PET-OMat-S (machine-learned potential) run on Mn5FeCo4 in P4/mmm (remark: without LO-TO splitting) finished: highest-frequency Γ mode without LO–TO splitting = 299 1/cm